DFT results

With r2SCAN+rVV10//rev-vdW-DF2, we obtain for MoF* + H* → Mo* + HF* on Mo₃Si (110), Si-terminated surface (remark: this method puts whole depositions too far uphill) a ΔE of reaction with adsorbates at infinite separation of 1.58 eV.
With r2SCAN, we obtain for C bound to the Co vacancy in CoSi (cobalt monosilicide) [P2₁3] (relative to the vacancy-free host, C adjacent to 2 Co and 4 Si, CH₄ as C source and H₂ as by-product, pure Co as reservoir for the removed Co) (remark: not checked against measurements) a solution energy E_sol excluding zero-point energy of 6.32 eV and a zero-point-corrected energy of solution ΔE_sol of 5.74 eV.
Calculations on the reaction N-SiH3* + NH2 → N-SiH2* + NH3 (hydrogen abstraction by a radical; following N-H* + SiH3(NiPr2) → N-SiH3* + HNiPr2; the grafted Si is bonded to one NH of the surface) on β-Si₃N₄(0001) with NH₂ at 6.0 × 10¹⁴ cm⁻² and NH at 6.0 × 10¹⁴ cm⁻² (simulation cell of area 1.50 nm²) with HSE06-D3(BJ)//r2SCAN+rVV10 (remark: not checked against measurements) yield a reaction energy from separated reactants to separated products of -0.96 eV, a pre-desorption reaction energy E_rxn (vs. separated reactants) of -1.16 eV and a desorption energy of the gaseous byproduct of 0.20 eV.
Calculations on wurtzite Zn₀.₈₃₃Be₀.₁₆₇O, 180° domain wall, (101̄0) wall plane (inversion boundary IDB* with zigzag structure, one sample of random alloy disorder on 216 sites) with r2SCAN on r2SCAN+rVV10 geometries (remark: not checked against measurements) yield an areal energy density of the domain wall of 169 mJ/m² and an average barrier to domain-wall displacement by one step with the wall constrained to stay planar of 277 mJ/m².
Calculations on the reaction La* + F* + Hacac(g) → La(acac)* + HF(g) at a top La atom (originally bonded to 9 F) on (0001) surface of LaF₃ (cell area 1.33 nm²) with HSE06-D3(BJ)//r2SCAN+rVV10 (remark: not checked against measurements) yield a reaction energy of ligand uptake of -0.16 eV.
Calculations on the gas-phase reaction Hf(CH3O)3Cp + SiH3OH → Hf(OSiH3)(CH3O)2Cp + CH3OH (second reactant: a molecular model of a lone silanol, in its smallest model; surface modeled: silica) with ωB97X-D3(BJ) yield a distance between the newly bonded Hf and O atoms in the first product of 1.97 Å, a Mayer bond order of the new Hf-O bond in the first product of 0.92, a Hirshfeld partial charge on the Hf atom of the first product of 0.75 e, a length of the new hydrogen–oxygen bond in the second reaction product of 0.96 Å and a Mayer bond order between the newly bonded H and O atoms in the second product of 0.98.
Calculations on the reaction O-H* + SiMe3(NC4H8) → O-SiMe3* + pyrrolidine (first ligand exchange) on OH-terminated amorphous SiO₂ (4.1 OH/nm²) (surface supercell of 1.45 nm²) with ωB97M-V//r2SCAN+rVV10 (remark: not checked against measurements; one patch of a glass that a learned potential made) yield an adsorption energy before reaction (negative if bound) of -1.16 eV, a reaction energy from separated reactants to separated products of -0.98 eV, a pre-desorption reaction energy, from separated reactants to adsorbed products of -1.86 eV and a desorption energy E_des (gaseous product) of 0.88 eV.
Calculations on the gas-phase reaction Al(CH3)3 + Si(OH)(OSiH3)3 → Al(OSi(OSiH3)3)(CH3)2 + CH4 (second reactant: a molecular model of a lone silanol; surface modeled: silica) with transition-state theory with Eckart tunneling on r2SCAN-D4//ωB97X-D3(BJ) (remark: not checked against measurements; overstated, as the saddle lies below the reactants) yield a decadic logarithm of the reaction rate constant in cm³ per molecule per second at 100 °C in the high-pressure limit of -10.9, a decadic logarithm of the reaction rate constant in cm³ per molecule per second at 200 °C in the high-pressure limit of -12.0, a decadic logarithm of the reaction rate constant in cm³ per molecule per second at 300 °C in the high-pressure limit of -12.7 and a decadic logarithm of the reaction rate constant in cm³ per molecule per second at 400 °C in the high-pressure limit of -13.2.